Simulation summary

With harmonic transition-state theory on r²SCAN+rVV10//rev-vdW-DF2, we obtain for the reaction Hf(N(CH3)2)2(NH2)(Cp)* → Hf(N(CH3)2)(NH2)(Cp)* + N(CH3)2* on Hf/N-terminated HfN(100) (remark: the same calculation in rev-vdW-DF2 missed its lab check on barriers) a log10 k_fwd (s⁻¹) at 200 °C of 7.5, a log10 k_fwd (s⁻¹) at 300 °C of 8.5, a log10 k_fwd (s⁻¹) at 400 °C of 9.3 and a base-10 logarithm of the per-site reverse rate constant in s⁻¹ at 300 °C and unit coverages of 3.7.
Calculations on a Ga atom (bonded to 5 O; 2.58 Å from the defect) at an O vacancy (charge 0; the missing O was bonded to 2 In and 2 Ga; nearest metals Ga at 1.7 Å, In at 1.9 Å, Ga at 2.6 Å, In at 2.7 Å and Ga at 3.6 Å) in amorphous In-Ga-Zn oxide (In:Ga:Zn = 2:3:1) with HSE06 on r²SCAN geometries (remark: such values missed their lab check; a learned potential made the glass) yield a ⁷¹Ga NMR quadrupolar coupling parameter C_Q of 25.0 MHz.
With rev-vdW-DF2, we obtain for the band of the torsion of OH bonded to Si (mixed with the motion of the slab's own bonds; 5 modes per cell) at the reacting site before the step O-H* + HfCl4 → O-HfCl3* + HCl on Si(111), with one OH on each top Si atom (1.2 nm² cell) (remark: an idealized termination; less sure, as it couples to atoms that were held) an intensity-weighted ⟨ν̃_harm⟩ of 324 cm^-1.
With binary-encounter-Bethe (BEB) theory on G0W0 levels//ωB97X-D3(BJ), we obtain for gaseous POI2 (name: diiodooxophosphorus) (remark: not checked against measurements) a total cross section for ionization by electron impact at 10 eV of 0.0687 Å², a total cross section for ionization by electron impact at 12 eV of 1.23 Å², a total cross section for ionization by electron impact at 15 eV of 3.71 Å², a total cross section for ionization by electron impact at 20 eV of 7.40 Å², a total cross section for ionization by electron impact at 30 eV of 11.9 Å² and a total cross section for ionization by electron impact at 50 eV of 14.9 Å².
With HSE06, we obtain for a V_N–O complex near the Si3N4/polar GaN interface (interface 1, GaN (0001) (Ga face)/amorphous Si3N4, d = 1.2 Å into the Si3N4) (remark: one site in one model; shallow levels aren't counted) a thermodynamically stable charge state for all Fermi levels in the GaN gap of 1 e.
With r²SCAN, we obtain for charge-compensated Cr-doped tetragonal Hf0.5Zr0.5O2 (P42/nmc) with Cr on 18.8% of cation sites and vacancies on 4.69% of O sites (no applied stress, one SQS realization with cell contents Hf13Zr13Cr6O61) (remark: the same calculation in r2SCAN+rVV10 missed its lab check; the tetragonal cell is distorted, and is tetragonal only on average; an electronic state is unsure) a ΔE vs. Pca2_1 of 3.1 meV per formula unit.
With DD-r²SCAN, we obtain for Cu_i in sapphire (aluminum(III) oxide) (net magnetization 1 μB (q = 0), 0 μB (q = -1), metastable geometry for q = 0) (remark: one charge is never the lowest (negative U); one vibration describes it poorly; such values missed their lab check) a Huang-Rhys parameter for charge state 0, from the relaxed geometry of charge state -1 of 62, an effective vibrational energy ħΩ of the charge 0 state along the 0/-1 configuration coordinate of 36 meV, a Huang-Rhys parameter for charge state -1, from the relaxed geometry of charge state 0 of 40, an effective vibrational energy ħΩ of the charge -1 state along the 0/-1 configuration coordinate of 49 meV and an emission linewidth at 0 K for hole capture by the -1 charge state of 0.69 eV.
Calculations on a parallel bilayer of MoSi2N4 in AbBcBbA AbBcBbA stacking (compressive normal stress of 4 GPa across the layers, letters run bottom to top, capital letters denote anions) with rev-vdW-DF2 (remark: not checked against measurements) yield an energy (enthalpy) relative to AbBcBbA BcCaCcB stacking of 136.41 meV per unit cell and a vertical separation between the closest atomic planes of neighboring layers of 3.134 Å.